DFT results

r2SCAN meta-GGA predicts that the (211) facet of Sc12Co6Te (Im-3) has a surface energy of 1.3 J/m².

r²SCAN+U predicts that ZnNiGeO4 (Imma) has a volume of 10 Å³ per atom.

r2SCAN meta-GGA predicts that ordered CuGa0.5Al0.5Se2 (I-4) has an electronic permittivity by r2SCAN of 8.09. In experiments on CuGa0.5Al0.5Se2 (alloy, I-42d), the electronic permittivity is 6.48 (single crystal, in the basal plane, from reflectivity at 3000-4000 cm-1, infrared reflectivity).

r2SCAN meta-GGA predicts that the (101) surface of MnFe2Co3 (P4/mmm) has a surface energy of 2.8 J/m².

r2SCAN meta-GGA gives Y2AgTl (Fm-3m) a net magnetic moment of 0.0 μB per atom.

r²SCAN+rVV10 gives Cs2Ag12Te7 (P-3) a volume of 26 Å³ per atom.

r2SCAN meta-GGA gives V3Mn2Ru (P4/mmm) a formation energy of -0.3 eV per atom.

r2SCAN meta-GGA predicts that Sr2CuGe2O7 (P-42_1m) has a volume of 15 Å³ per atom.

r2SCAN meta-GGA gives Au2InBi (Pm) a formation energy of -0.1 eV per atom.

r2SCAN meta-GGA gives AlGeTe (R-3m) a formation energy of -0.4 eV per atom.

r2SCAN meta-GGA predicts that Ti2Co5BeB2 (P4/mbm) has a formation energy of -0.5 eV per atom.

r2SCAN meta-GGA predicts that V6MnGe (Pmna) has a formation energy of -0.2 eV per atom.